DFT results

We ran DFT (PBEsol) on the band of the O-H stretch of hydrogen-bonded OH bonded to Si (the highest in wavenumber of 3 such; one mode per cell) at the reacting site after the step O-SiMe3* + Sn(NMe2)4 → O-Sn(NMe2)3* + SiMe3(NMe2) (earlier: SiMe3(NMe2) binds at O-H and loses NMe2 as HNMe2) on SiO2(101) (α-cristobalite, 4.9 single silanols/nm²) (cell area 1.6 nm²) (remark: not checked against measurements; the product may have lower forms) and found that its infrared band strength per cell for out-of-plane polarisation is 17 km/mol.